DFT results

## a-InGaZnO4 (cooling rate 3 K/ps), O atom (neighbours Zn at 1.87 Å (which has 4 O), Ga at 1.90 Å (5 O), In at 2.12 Å (6 O)), quenched, defect-free, sample ID 3, 1 eV broadening applied, energy calibrant: measured ZnO peak
r2SCAN with half a core hole results
remark: not checked against measurements; a learned potential made the glass
peak cross-section of the O K-edge absorption (1st of 4 peaks): 1.13 Mb
peak cross-section of the O K-edge absorption (2nd of 4 peaks): 0.85 Mb
peak cross-section of the O K-edge absorption (3rd of 4 peaks): 0.65 Mb
peak cross-section of the O K-edge absorption (4th of 4 peaks): 0.58 Mb

## amorphous In-Ga-Zn oxide (In:Ga:Zn = 4:1:1), O atom (neighbours Ga at 1.88 Å (which has 4 O), In at 2.10 Å (5 O), In at 2.11 Å (4 O); 2.62 Å from the defect) at an O vacancy (charge 0; the missing O was bonded to 4 In; nearest metals In at 1.7 Å, In at 1.9 Å, In at 2.4 Å, In at 2.7 Å and In at 3.5 Å), 1 eV broadening, energy scale calibrated to ZnO's measured peak
r2SCAN with a full core hole results
remark: not checked against measurements; a learned potential made the glass
peak cross-section of the O K-edge absorption (1st of 2 peaks): 1.03 Mb
peak cross-section of the O K-edge absorption (2nd of 2 peaks): 0.38 Mb